DFT results

When MgTiIrGa in F-43m is calculated with r2SCAN meta-GGA, the average Mg Bader charge is 1.61 e, the average Ti Bader charge is 1.38 e, the average Ir Bader charge is -2.40 e and the average Ga Bader charge is -0.59 e.
When Sr2CaPd3Sb4 in P-4m2, tetragonal is calculated with r2SCAN+rVV10, the average Sr Bader charge is 1.43 e, the average Ca Bader charge is 1.34 e, the average Pd Bader charge is -0.73 e and the average Sb Bader charge is -0.51 e.
We ran r2SCAN meta-GGA on Mo2Pd3 in I4/mmm, tetragonal and found that its average Mo Bader charge is 0.67 e and its average Pd Bader charge is -0.45 e.
When Co3Se2S2 in C2/m is calculated with r2SCAN meta-GGA, the average Co Bader charge is 0.73 e, the average Se Bader charge is -0.51 e and the average S Bader charge is -0.59 e.
We ran r2SCAN meta-GGA on Ni9Ge2Sb in P4/mmm, tetragonal and found that its average Ni Bader charge is -0.09 e, its average Ge Bader charge is 0.20 e and its average Sb Bader charge is 0.38 e.
When La3NiSn in P63/mmc, hexagonal is calculated with r2SCAN meta-GGA, the average La Bader charge is 1.03 e, the average Ni Bader charge is -1.24 e and the average Sn Bader charge is -1.84 e.
When AcAgS2 in P21/c, monoclinic is calculated with r2SCAN meta-GGA, the average Ag Bader charge is 0.33 e, the average Ac Bader charge is 2.09 e and the average S Bader charge is -1.21 e.
When Ba4PtAg in P4/mmm, tetragonal is calculated with r2SCAN meta-GGA, the average Ba Bader charge is 0.97 e, the average Pt Bader charge is -2.14 e and the average Ag Bader charge is -1.74 e.
When Rb3LiZn2F9 in P-3m1, trigonal is calculated with r2SCAN meta-GGA, the average Rb Bader charge is 0.90 e, the average Li Bader charge is 0.93 e, the average Zn Bader charge is 1.61 e and the average F Bader charge is -0.76 e.
We ran r2SCAN meta-GGA on ordered YMg0.5Zn1.5Pt2 in P-4m2, tetragonal and found that its average Y Bader charge is 1.86 e, its average Mg Bader charge is 1.57 e, its average Pt Bader charge is -1.44 e and its average Zn Bader charge is 0.16 e.
When Ca3H5Br in Cmcm, orthorhombic is calculated with r2SCAN meta-GGA, the average Ca Bader charge is 1.49 e, the average H Bader charge is -0.73 e and the average Br Bader charge is -0.83 e.
We ran r2SCAN meta-GGA on CuAu12Zn3 in P4/mmm and found that its average Cu Bader charge is 0.41 e, its average Au Bader charge is -0.21 e and its average Zn Bader charge is 0.70 e.
We ran r2SCAN meta-GGA on NaLaP4O12 in P21/c, monoclinic and found that its average Na Bader charge is 0.91 e, its average La Bader charge is 2.38 e, its average P Bader charge is 3.88 e and its average O Bader charge is -1.57 e.
When PdV2O6 in C2/m is calculated with r2SCAN meta-GGA, the average Pd Bader charge is 1.22 e, the average V Bader charge is 2.30 e and the average O Bader charge is -0.97 e.
We ran r2SCAN+rVV10 on LiSrPaSe4 in Imma, orthorhombic and found that its average Li Bader charge is 0.90 e, its average Sr Bader charge is 1.52 e, its average Pa Bader charge is 2.17 e and its average Se Bader charge is -1.15 e.
We ran r2SCAN meta-GGA on Y4PdZn in F-43m, cubic and found that its average Y Bader charge is 1.13 e, its average Pd Bader charge is -2.47 e and its average Zn Bader charge is -1.66 e.
When Sr4Bi3 in I-43d is calculated with r2SCAN+rVV10, the average Sr Bader charge is 1.35 e and the average Bi Bader charge is -1.81 e.
We ran r2SCAN+rVV10 on La3TeI7 in P3m1, trigonal and found that its average La Bader charge is 1.84 e, its average Te Bader charge is -1.05 e and its average I Bader charge is -0.64 e.
We ran r2SCAN+rVV10 on C10H16B2Cl6P2 in Cmc21, orthorhombic and found that its average C Bader charge is -0.44 e, its average H Bader charge is 0.09 e, its average B Bader charge is 1.75 e, its average P Bader charge is 1.90 e and its average Cl Bader charge is -0.72 e.
When Y2Ni7Zn3 in P2/m, monoclinic is calculated with r2SCAN meta-GGA, the average Y Bader charge is 1.71 e, the average Ni Bader charge is -0.46 e and the average Zn Bader charge is -0.07 e.
We ran r2SCAN meta-GGA on NaBi3O4Br2 in Amm2, orthorhombic and found that its average Na Bader charge is 0.89 e, its average Bi Bader charge is 1.87 e, its average O Bader charge is -1.25 e and its average Br Bader charge is -0.75 e.
We ran r2SCAN meta-GGA on La3Mg2Al in P4/mmm, tetragonal and found that its average La Bader charge is 0.83 e, its average Mg Bader charge is -0.54 e and its average Al Bader charge is -1.41 e.
We ran r2SCAN+rVV10 on BaCuSbSe3 in Pbam, orthorhombic and found that its average Ba Bader charge is 1.45 e, its average Cu Bader charge is 0.37 e, its average Sb Bader charge is 0.87 e and its average Se Bader charge is -0.90 e.
When AgC12N2H8Cl in C2, monoclinic is calculated with r2SCAN+rVV10, the average Ag Bader charge is 0.59 e, the average C Bader charge is 0.17 e, the average N Bader charge is -1.30 e, the average H Bader charge is 0.08 e and the average Cl Bader charge is -0.66 e.